Computed values

ScAuGe [P63mc] by Meep, on r2SCAN -> wire grid polarizer contrast ratio at 365 nm 30.7 dB, optical transmission through the wire-grid polarizer (WGP) at 365 nm 66 %
Sc3Ni3Zn [Cmcm] by Meep, on r2SCAN -> wire grid polarizer contrast ratio at 365 nm 26.9 dB, optical transmission through the wire-grid polarizer (WGP) at 365 nm 66 %